Computed values

isolated Ti(ads) on biaxially strained Cu(111) (ε = −3%, compressive) was studied in transition-state theory on PBEsol with r2SCAN+rVV10's prefactor (remark: not checked against measurements; only a scale, as the barrier is under 3 kT), where its hopping rate per path in the easiest direction at 25 °C equals 1.4e+12 s⁻¹, its hopping rate per path in the easiest direction at 100 °C equals 1.5e+12 s⁻¹, its hopping rate per path in the easiest direction at 250 °C equals 1.5e+12 s⁻¹ and its hopping rate per path in the easiest direction at 400 °C equals 1.6e+12 s⁻¹.